{"formula": "the reaction Ta(CH3)3Cl2* → Ta(CH3)2Cl2* + CH3* on N-terminated ε-TaN(10-11)", "xc": "harmonic transition-state theory on RPBE//rev-vdW-DF2", "remark": "it probably has a faster way to split; further bonds break past the saddle", "log10 k_fwd (s⁻¹) at 200 °C": 13.0, "log10 k_fwd (s⁻¹) at 300 °C": 13.1, "log10 k_fwd (s⁻¹) at 400 °C": 13.1, "log10 k_b (s⁻¹ per site, unit coverages) at 300 °C": 3.7, "base-10 logarithm of the reactive sticking coefficient at 300 °C": 0.0}
{"formula": "amorphous mixed oxide of indium, gallium and zinc in the atomic proportions 1:3:2", "case": "O atom (bonded to 2 Ga and 1 Zn; 2.72 Å from the defect) at interstitial H (charge +1; as a hydroxyl; nearest metals Ga at 2.3 Å, Zn at 2.4 Å, Zn at 2.7 Å, Zn at 2.7 Å and Ga at 3.2 Å)", "xc": "HSE06 on r²SCAN geometries", "remark": "such values missed their lab check; a learned potential made the glass", "C_Q(¹⁷O) [MHz]": 3.65}
{"formula": "gas-phase dissociative ionization e⁻ + P(OMe) → P⁺ + OCH3 + 2 e⁻", "xc": "B2GP-PLYP-D3(BJ)//ωB97X-D3(BJ)", "remark": "not checked against measurements", "0 K thermochemical threshold energy [eV]": 13.62}
{"formula": "gamma-InSe", "sg": "R3m", "case": "interstitial F", "xc": "r²SCAN+rVV10 with HSE06 band edges + a hydrogenic model with r²SCAN's band mass", "remark": "a lower state may be missing", "charge-state transition level (0/1-) referenced to the VBM [eV]": 0.04, "charge-state transition level (0/1-) under the CBM [eV]": 1.11}